{"formula": "baddeleyite-type hafnium dioxide", "case": "Cu–Lu complex (Cu_i–Lu_Hf), lowest-energy configuration for each charge state", "xc": "DD-r2SCAN", "remark": "not checked against measurements", "P_min (q = +2, EF at VBM), lowest principal value of the elastic dipole tensor Pij (P > 0 for expansion) [eV]": 8.6, "intermediate principal component of the defect elastic dipole in charge state +2, Fermi energy at the valence-band maximum, positive for a defect that expands the host [eV]": 14.5, "elastic dipole tensor, max. principal value (q = +2, EF at VBM, > 0 for expansion) [eV]": 21.4}
{"formula": "Al(CH3)(OH)Cl + H2O → Al(OH)2Cl + CH4 TS (protolysis, gas phase)", "case": "reaction path with 2S+1 = 1", "xc": "ωB97X-D3(BJ)", "imaginary frequency magnitude [1/cm]": 1314, "additional inter-reactant Al–H bond distance [angstrom]": 1.79, "bond order (Mayer) of the additional Al···H bonding interaction between the reactants": 0.15, "sum of Hirshfeld atomic charges Σq over the fragment from reactant 1 [e]": -0.05}
{"formula": "uncoated AlN(10-10) substrate", "case": "ordered monolayer of the thiol C10H5F17S (R-SH → RS* + H*, R = 1H,1H,2H,2H-perfluorodecyl, H* on a surface anion), 2-molecule cell, 2.59 molecules/nm²", "xc": "optB88-vdW on rev-vdW-DF2 geometries", "remark": "not checked against measurements; a packing with broken molecules is lower, so the layer may not last", "SAM formation energy per molecule vs the unfunctionalized surface and gas-phase precursor (negative if exothermic) [eV]": -4.15}
{"formula": "zinc-blende AlAs", "sg": "F-43m", "case": "Si on Al's site next to Te on As's site, charge 0, C3v symmetry, local vibrational mode: the highest of 3, 2-fold degenerate, in a phonon gap", "xc": "r²SCAN", "remark": "its lab check passed, but had no case like this", "harmonic vibrational wavenumber [1/cm]": 320, "harmonic mode frequency ω (64-site supercell, Brillouin zone sampled at one point) [1/cm]": 324, "harmonic frequency with the defect's ²⁸Si replaced by ³⁰Si [1/cm]": 317}
{"formula": "rutile (titania)", "case": "Ti-site Au (Au_Ti), charge +1, atom: O with 2 Ti at 1.98 to 2.00 Å and 1 Au at 1.99 Å, 2.0 Å from the defect", "xc": "r²SCAN", "net Bader charge on O in the ground state [e]": -1.00, "shift in the QTAIM atomic charge of O from its value in the defect-free crystal [e]": 0.17}
{"formula": "Ta3N5", "sg": "Cmcm", "case": "Ir on Ta's site, on the 8f site with 6 N neighbours at a mean 2.09 Å", "xc": "HSE06", "d_min(Ir–N), q = +6 [angstrom]": 1.75, "off-center displacement of Ir (charge state +6) [angstrom]": 0.29, "d_min(Ir–N), q = +5 [angstrom]": 1.82, "off-center displacement of Ir (charge state +5) [angstrom]": 0.24, "d_min(Ir–N), q = +4 [angstrom]": 1.89, "off-center displacement of Ir (charge state +4) [angstrom]": 0.17}
{"formula": "4H-silicon carbide", "case": "vacancy–Ge complex (v_C–Ge_Si), hexagonal Si site plus cubic (k) C site, M(q = -1) = 1 μ_B, M(q = -2) = 0 μ_B", "xc": "DD-r2SCAN", "mass-weighted atomic displacement between the relaxed -1 and -2 charge states [amu^½ Å]": 2.77, "max. atomic displacement, -1/-2 [angstrom]": 0.37}
{"formula": "clean InN(000-1)-2×2 with In adatoms", "case": "reaction N2H4(g) → NH2* + NH2* (dissociative adsorption; NH2 goes to the In adatom and NH2 to the N rest atom) at an adatom and the nearest rest atom (bare In and bare N), 1.30 nm² cell", "xc": "r2SCAN+rVV10", "N–In distance for the bond formed in the reaction, in the product [angstrom]": 2.06, "d(N-N) of the new bond, product [angstrom]": 1.48}
{"formula": "beta-gallia", "sg": "#12", "case": "H–Li complex (H_i–Li_Ga), at the Ga site with 4 O neighbors (average distance 1.84 Å), spin moment 1 μB in the +2 charge state and 2 μB in the +1 charge state", "xc": "r²SCAN", "remark": "the same atoms are lower as another defect; one charge would lose its carrier to a band; this method missed its lab check", "(2+/1+) defect level above the top of the valence band [eV]": -0.50, "(2+/1+) defect level below the bottom of the conduction band [eV]": 3.53}
{"formula": "a-Ga-Zn-O (cation ratio Ga:Zn = 1:5)", "case": "Ga atom (bonded to 4 O; 3.58 Å from the defect) at interstitial H (charge -1; as a hydroxyl; nearest metals Ga at 2.2 Å, Ga at 2.5 Å, Zn at 2.6 Å, Zn at 2.6 Å and Zn at 2.9 Å)", "xc": "r²SCAN", "remark": "not checked against measurements; a learned potential made the glass; it may ionize in a larger cell; metals trap two of the electrons, and in HSE06 such forms are almost never as stable as charge +1; without the cell's charged background, about 0.2 eV higher per unit of positive charge; with the core hole its sign may differ", "initial-state ΔBE(Ga 1s) vs. the Ga mean in the defect-free film [eV]": -0.02, "initial-state Ga 1s core-level binding energy shift relative to the same atom in the defect-free structure [eV]": 0.00}
{"formula": "a-In-Zn-O (cation ratio In:Zn = 5:1)", "case": "O atom (bonded to 1 In and 3 Zn at 1.97 to 2.29 Å), melt-quench model no. 6, without defects", "xc": "LAK on r2SCAN geometries", "remark": "such values missed their lab check; a learned potential made the glass", "oxygen-17 quadrupolar coupling C_Q [MHz]": -0.99}
{"formula": "Hf0.5Zr0.5O2 on SiO2 (both amorphous)", "case": "O atom (bonded to 2 Si at 1.71 to 1.76 Å and 1 Zr at 2.16 Å; 1.5 Å from the defect's centre; 0.7 Å into the amorphous SiO2 from the interface) at an O vacancy (charge +2; 0.3 Å into the amorphous Hf0.5Zr0.5O2 from the interface) in a stack", "xc": "PBEsol ΔSCF on HSE06 geometries", "remark": "atoms' shifts narrowly missed their lab check; one small model of the interface; includes a wider rearrangement of the stack; atoms move off their sites; includes this model's interface dipole", "O 1s BE shift (reference: mean peak position inside the amorphous Hf0.5Zr0.5O2, defect absent) [eV]": 3.44, "O 1s ΔBE (initial-state part, ref. mean BE inside a-Hf0.5Zr0.5O2 without the defect) [eV]": 2.29, "core-hole relaxation contribution to the O 1s chemical shift vs. the defect-free a-Hf0.5Zr0.5O2 interior average [eV]": 1.15}
{"formula": "hexagonal La2O3", "sg": "P-3m1", "case": "N on O's site next to N on O's site, charge +2, at a 6-fold site of O and a 4-fold site of O, Cs symmetry, local vibrational mode: the only one, mainly a stretch of N-N", "xc": "PBEsol at r2SCAN's lattice", "remark": "its lab check passed, but had no case like this", "harmonic vibrational wavenumber [1/cm]": 1472}
{"formula": "an As dangling bond (backed by two Ga and one Al) with S in place of the As near the interface of Al2O3 on As-terminated GaAs(001)", "case": "1.0 Å into the GaAs from interface 2, the lower As-terminated (001) face of GaAs against Al2O3", "xc": "HSE06", "remark": "one site in one model", "net spin moment, q = 0 [μB]": 0.00, "closest-neighbor bond length of the S atom, to Ga, charge state 0 [angstrom]": 2.279, "IAO-based partial atomic charge on S at total charge 0 [e]": -0.37}
{"formula": "CoSi", "sg": "P213", "case": "P trapped at a vacancy of Co, P next to 6 Co and 4 Si, one Si atom moved from its own site to a site of Co, including the vacancy's formation, P taken from PH3 with release of H2, removed Co referred to the pure element", "xc": "PBEsol on rescaled r2SCAN geometries", "remark": "not checked against measurements", "heat of solution without zero-point correction [eV]": 3.52, "ZPE-corrected solution energy (ZPE from r2SCAN) [eV]": 3.35}
{"formula": "H-free a-SiO_xC_y with 9 at.% C (cell composition Si42C10O64)", "case": "reaction Si-C + HCl → Si-Cl + H-C of one molecule with one Si-C bond, for a representative 1.89 Å bond between the Si under attack (bound to 2 O, 2 C) and the leaving-group C (bound to 4 Si, at 82°, 112° and 120° to the bond)", "xc": "transition-state theory on r2SCAN+rVV10", "remark": "not checked against measurements; the glass is a bond-switching model; no tunnelling or back reaction", "log10 of the pre-exponential factor in s⁻¹ at 25 °C, including the zero-point contribution": 13.0, "intrinsic rate constant at 400 °C with the molecule in place at the bond (log10 of the value in s⁻¹)": -11.8, "lg r at 400 °C (reaction frequency r per bond in s⁻¹, gas uptake equilibrated at 1 bar)": -15.4, "log10 of the pre-exponential factor in s⁻¹ at 400 °C, including the zero-point contribution": 12.3, "intrinsic rate constant at 900 °C with the molecule in place at the bond (log10 of the value in s⁻¹)": -1.7, "lg r at 900 °C (reaction frequency r per bond in s⁻¹, gas uptake equilibrated at 1 bar)": -6.3}